In experiments on AgBr (Fm-3m), the static permittivity is 12.2 (rock salt). Calculations on B1 AgBr with DFT-PBE yield a static dielectric constant of 16.7.
With PET-OMat-S (machine-learned potential), we obtain for Ge18SnSi in Cm an isotropic aggregate V_P of 4.681 km s⁻¹, a polycrystalline transverse sound velocity of 2.845 km s⁻¹ and a Debye temperature from elastic constants of 322.9 K.
With DFT (LDA), we obtain for the (100) surface of NaMnP in P4/nmm (7.5 Å film) a magnetic moment of 0.66 Bohr magnetons per atom.
Calculations on Pd substituting for Pt in CoPtSi2 in Pmn21 (1 in 8) with PET-MAD-S 1.6 (machine-learned potential) yield a substitutional energy of 0.50 eV.